According to r2SCAN+rVV10, the etch step *GaF2 + HF(g) → *GaF2-F + H (on 1 O) (HF splitting its H-F bond; once the site has reacted with 2 HF) on clean amorphous InGaZnO4 surface (A = 1.16 nm² per surface cell) (remark: not checked against measurements; a lower path may exist; a surface atom is also pulled from its site; one patch of a glass that a learned potential made) has an activation barrier relative to the adsorbed state of 0.52 eV and a transition-state energy relative to the separated reactants of -0.04 eV.

According to r2SCAN, a silicon dangling bond back-bonded to one oxygen and two germanium atoms near the interface of HfO2/SiO2 on Si0.75Ge0.25(001) biaxially strained to match silicon (0.4 Å into the Si0.75Ge0.25 from interface 4, the lower (001) face of Si0.75Ge0.25 against SiO2, total charge 0, reaction: among the atoms of Si-H + HCl, a step that breaks Si-H, O-H and Hf-Cl and forms Si-Cl and H-H) (remark: one path at one site in one model; a more direct path may be much lower; the products have a lower arrangement; only H's modes are counted, with one too many at the saddle; not checked against measurements) has a zero-point energy contribution to the forward reaction barrier for hydrogen (¹H) of -0.162 eV, a ZPE correction to E_a,fwd with D in place of H of -0.115 eV, a ZPE(transition state) − ZPE(final state) for hydrogen of -0.014 eV, a ZPVE correction to the reverse reaction barrier with D of -0.010 eV, a reaction ZPE change, products minus reactants, with ¹H of -0.148 eV and a zero-point vibrational energy (ZPVE) correction to the energy of reaction, deuterium case of -0.105 eV.

According to transition-state theory on ωB97M-V//r2SCAN+rVV10, the reaction O-H* + Hf(OiPr)4 → O-Hf(OiPr)3* + iPrOH (Hf(OiPr)4 = tetraisopropoxohafnium) at a full inhibitor layer of bis(dimethylamino)dimethylsilane (bound by SiMe2(NMe2)2 + H* → SiC4H12N* + C2H7N; 2.1 per nm²) on non-crystalline SiO2 with 4.1 surface OH groups per square nanometer (lateral cell area 1.45 nm², under 10 Pa of gas) (remark: not checked against measurements; an unconfirmed saddle; one patch of a glass that a learned potential made; the slab has a lower form; with estimated vibrations) has an Arrhenius activation energy of the reaction from the adsorbed state at 250 °C of 0.75 eV, a log10[k(250 °C)/s⁻¹] for the adsorbed precursor state reacting of 5.9, a decadic logarithm of the reverse reaction rate constant, k in s⁻¹, at 250 °C of 5.4 and a lg of the reactive collision probability at the surface at 250 °C of -4.6.

At the r2SCAN+rVV10 level, TaCl5 on an otherwise clean Mo(110) surface (coverage 0.89 per nm², reacted: split into TaCl3 (on Mo) and 2 × Cl (on Mo), 2 Ta-Cl bonds opened) (remark: this method missed its lab check; other products may be lower) shows an adsorption energy with surface reaction, referenced to the gas-phase molecule (exothermic negative) of -5.43 eV.

According to r2SCAN, rhombohedral alumina (Al2O3) in R-3c (corundum prototype, shear system (01-12)[01-1-1], all other strains free to relax) has a τ_true at shear strain γ = 1.4% of 2.68 GPa, a τ_true at shear strain γ = 3.5% of 6.67 GPa, a τ_true at shear strain γ = 7% of 13.1 GPa, a τ_true at shear strain γ = 10.5% of 19.3 GPa, a τ_true at shear strain γ = 14% of 25.1 GPa and a τ_true at shear strain γ = 17.5% of 30.5 GPa.

At the r2SCAN+rVV10 level, Ru(EtCp)2 adsorbed on Si0.5Ge0.5(100), with OH on each dimer's Si and H on its Ge, on alternate sides of the row (coverage 0.82 per nm², intact) (remark: one random arrangement of the alloy) shows an energy cost of deforming the surface to its adsorbed geometry of 0.09 eV, an adsorbate distortion energy of 0.03 eV, an adsorbate-surface interaction energy E_int at the adsorbed geometry of -1.06 eV and a ΔE_c,nl on adsorption (nonlocal dispersion term) of -0.56 eV.

At the PBE0-D3(BJ)/SMD//B3LYP-D4 level, the aqueous cleavage of the Si-O bond of Si(CH3)3-OSiH3 (a cluster model of a low-k organosilicate) by NH2OH (by its O) (3 additional explicit water molecules, 1 M etchant, associative mechanism) (remark: this method missed its lab check) shows a ΔG‡ at 25 °C (maximum rise in G from the reactants or any prior minimum) of 113.8 kJ/mol and a common logarithm of the transition-state theory (TST) rate per bond per second in 1 molar etchant at 25 °C of -7.1.

At the PBEsol level, Rh/Rh(111), single adatom at an A-type step with alternating Rh and Co edge atoms (remark: the added element's arrangement is assumed) shows an E_step − E_terrace (adatom at the lower step edge) of -1.231 eV.